Calculated properties

Formula, Space group, Theory, Remark, Heat of formation [eV atom⁻¹]
Sr2PdIn3, Cm, PET-OMat-S (machine-learned potential), -, -0.6
Mn1 O3 Pt1, R-3, r2SCAN meta-GGA, -, -1.2
C1 Ge3 Pb6, R3m, r2SCAN+SOC, -, 0.5
Au1 Lu1 O1 S1, Cmme, GGA-PBEsol, -, -1.9
ZrGe, Fm-3m, RPA@r2SCAN, -, -0.8
In4P2BiSb, P3m1, PET-OMat-S (machine-learned potential), -, -0.1
S1 Se2 Zn3, Cc, optB86b-vdW, doubtful: it includes the strain energy of another functional's geometry, -0.7
C1 Hf2 N3 Zr2, P3m1, SevenNet-l3i5 (machine-learned potential), -, -1.5
I6 La1 Na2 Tl1, R3, GGA-PBEsol, -, -1.4
Co1 O6 Sn2 Zn1, R3, GGA-PBEsol, -, -1.4
Al3 Ge3 Ni4 Ta2, I4/mmm, MS-B86bl, -, -0.3
Ca1 La1 Se2, P4/mmm, r2SCAN meta-GGA, -, -2.2